Calculated properties

Ba3Al in Pnma | r2SCAN | on-site magnetic moment m_Al: 0.30 μ_B